Computed values

CaLaMgTaO6 (Pc) by HSE06 -> volume per atom 12.3 Å3/atom
Be1 Cu2 Ge1 S4 (#82), bands: hse06, direction: fastest, kelvin: 300, field: 100, length: 50 by ensemble Monte Carlo (on r2SCAN's valleys corrected by HSE06) -> Monte Carlo electron mobility along the field 210 cm²/Vs
La4 Te3 Tl1 (#221) by Meep, on r2SCAN+rVV10 -> WGP extinction ratio at 365 nm 13.0 dB, transmission of the wire grid at 365 nm 73 %
As3 Ni4 Se5 (#146) by r2SCAN+rVV10 -> volume per atom 16.7 Å3/atom
N3 Sc2 Zr1 (#139) by r²SCAN -> volume per atom 11.6 Å3/atom
Ag1 Na1 Pd1 Se2 (#12) by r2SCAN+rVV10 -> formation energy per atom -0.54 eV atom⁻¹
O5 Si2 Sr1 (#15) by r²SCAN -> electron density-of-states effective mass 0.48 mₑ, m*_DOS,h 3.99 mₑ, minimum interband spacing to the next-higher band over near-edge electron states 0.94 eV, smallest principal value of the conduction-band effective mass tensor 0.47 mₑ, heaviest principal electron mass 0.51 mₑ, magnitude of the exchange splitting of the conduction band edge 0.00 eV
ordered ZrSn₀.₁₂₅Si₀.₈₇₅ (#2) by r²SCAN -> formation energy per atom -0.89 eV atom⁻¹
α-Zr₂O(PO₄)₂ by DD-r2SCANH with spin-orbit coupling -> calculated E_gap 7.80 eV
S1 Sc2 Se2 (#12) by r²SCAN -> volumetric mass density 4.01 g/cm³, energy above the convex hull of competing phases 8 meV atom⁻¹, atomization energy per atom 5.25 eV atom⁻¹
Al3 B4 La1 O12 (#155) by r2SCAN+U -> bulk modulus 196 GPa
La1 O11 Ta3 Zr1 (#5) by r²SCAN -> shear modulus of elasticity 65 GPa, Young's modulus of elasticity 172 GPa
Ba2Sc2(B2O5)(BO3)2 (C2/c) by r²SCAN -> volumetric mass density 4.14 g/cm³, energy above the convex hull of competing phases -4 meV atom⁻¹, atomization energy per atom 6.75 eV atom⁻¹
(0001) Fe2 Ga3 surface (#164) by r²SCAN -> surface formation energy 1.53 J m⁻²
MgBe2Te3 (Cmc21), temperature: 300 by Boltzmann equation in the hybrid HSE06 -> direction-averaged lattice thermal conductivity κ_lat at 300 K from the HSE06 phonon BTE 17.48 W m⁻¹ K⁻¹, phonon thermal conductivity κph at 300 K in the direction of poorest heat conduction, calculated with HSE06 15.93 W m⁻¹ K⁻¹, maximum-to-minimum directional phonon thermal conductivity ratio at 300 K from HSE06 1.19, mean relative phonon linewidth at 300 K (HSE06) 0.4 %, proportion of lattice thermal conductivity due to interband phonon tunnelling at 300 K (Boltzmann transport, HSE06) 0.44 %
Cd1 In1 P1 Se1 (#160), temperature: 300 by HSE06 -> HSE06 BTE lattice thermal conductivity κL in the best-conducting direction at 300 K 12.88 W m⁻¹ K⁻¹, average lattice thermal conductivity without isotope scattering at 300 K from the Boltzmann transport equation using HSE06 12.52 W m⁻¹ K⁻¹, HSE06-BTE ratio of four-phonon to total scattering for heat-conducting modes at T = 300 K 17.1 %, thermal-conductivity-weighted median phonon mean free path at 300 K from HSE06 BTE calculations 209.0 nm, lattice thermal conductivity along the a axis at 300 K from the Boltzmann transport equation with HSE06 12.88 W m⁻¹ K⁻¹, phononic thermal conductivity κph parallel to the crystallographic b axis at 300 K from the BTE at the HSE06 level 12.88 W m⁻¹ K⁻¹